Calculated properties

Crystal  Symmetry  System  Theory  Distance from the dislocation core center to the most stable site, q = 0 [angstrom]  ΔV/V (Voronoi) of its most favorable site in the clean core (q = 0) [%]
Si  Fd-3m  interstitial Si at the perfect 60° dislocation, Burgers vector 1/2⟨110⟩, line along ⟨110⟩, glide plane (111), core structure: glide set, with a 5/7 ring and its core atoms paired along the line, one defect per 15.4 Å of line  DFT (r2SCAN)  1.4  2.4